We ran rev-vdW-DF2//r2SCAN+rVV10 on the reaction BuSH → SBu* + H* (by S-H scission, opening one of the surface's Si-N bonds; BuSH = butanethiol) on OH- and NH-terminated β-Si$_3$N$_4$(0001) (6.0 OH/nm², 6.0 NH/nm²) (1.50 nm² of surface per supercell) (remark: r2SCAN+rVV10 missed its lab check on barriers; a higher saddle may lie on the way; a lower path may exist; the slab has a lower form) and found that its E$_a$ from the adsorbed state is 2.33 eV and its saddle-point energy relative to the isolated reactants is 1.79 eV. When a Zn atom (bonded to 4 O; 2.64 Å from the defect) at an O vacancy (charge +2; the missing O was bonded to 1 Ga and 2 Zn; nearest metals Zn at 2.6 Å, Zn at 2.8 Å, Zn at 2.9 Å, Ga at 2.9 Å and Ga at 3.5 Å) in InGaZnO$_4$ with an amorphous structure is calculated with r²SCAN (remark: such values missed their lab check; a learned potential made the glass), the ⁶⁷Zn quadrupolar coupling constant C_Q is 31.2 MHz and the quadrupole asymmetry parameter η is 0.41. We ran rev-vdW-DF2 on the band of the Si-O stretch of OH bonded to Si (mixed with the motion of the slab's own bonds; the lower in wavenumber of 2 such; 2 modes per cell) at the reacting site after the step O-H* + O-HfCl3* → (O)2HfCl2* + HCl (earlier: HfCl4 binds at O-H and loses Cl as HCl) on amorphous SiO2 with 4.1 OH per nm² (1.5 nm² cell) (remark: one small patch, and a learned potential made the glass; the product may have lower forms) and found that its average bond length for the stretching mode is 1.631 angstrom. When the reaction O-H* + WCl5 → O-WCl4* + HCl on Cu2O(100) with 5.6 bridging OH per nm² (a model of copper's native oxide) (1.43 nm² cell, gas at 10 Pa) is calculated with transition-state theory on HSE06-D3(BJ)//r2SCAN+rVV10 (remark: r2SCAN+rVV10 missed its lab check on sticking probabilities; a lower, reacted state exists; with estimated vibrations), the log k$_b$ (base 10, backward reaction, s⁻¹) at 250 °C is 6.7 and the log10 of the fraction of impinging molecules that react at 250 °C is 0.0. We ran optB88-vdW//rev-vdW-DF2 on CH$_3$C(O)$_2$CHC(CH$_3$)O* → CH$_3$C(O)$_2$CHC(CH$_2$)O* + H* on Ru(10-15) (remark: the same calculation in rev-vdW-DF2 missed its lab check) and found that its forward activation barrier from the adsorbed reactant is 0.30 eV. When an isolated Cr⁰–Ir⁰ atom pair (lowest state found, referenced to the free atoms) is calculated with scalar-relativistic LDA (remark: not checked against measurements; lacks spin-orbit coupling, which matters here), the interaction potential at an internuclear distance of 1 Å is 131.8 eV, the interaction potential at an internuclear distance of 1.1 Å is 76.42 eV, the interaction potential at an internuclear distance of 1.2 Å is 42.81 eV, the interaction potential at an internuclear distance of 1.3 Å is 22.41 eV, the interaction potential at an internuclear distance of 1.4 Å is 10.24 eV and the interaction potential at an internuclear distance of 1.5 Å is 3.112 eV. When a W atom (in Cl5W; bonded to 5 Cl, and to 3 Rh of the surface) of reacted WCl6 (split into Cl5W (on Rh) and Cl (on Rh)) on uncovered (111) face of rhodium (surface coverage 1.01 nm⁻²) is calculated with r2SCAN ΔSCF on r2SCAN+rVV10 geometries (remark: its lab check passed, but had no case like this; its calibration, in a metal, may not carry over; other products may be lower; less sure for a transition metal in a compound), the W 4f7/2 core-level binding energy relative to E$_F$ (calibrated against one experimental peak) is 32.36 eV. When the gas-phase dissociative ionization e⁻ + Ru(OMe) → Ru⁺ + OCH3 + 2 e⁻ is calculated with B2GP-PLYP-D3(BJ)//ωB97X-D3(BJ) (remark: not checked against measurements; an atom's spin-orbit lowering may be too small), the thermochemical threshold at 0 K is 9.94 eV.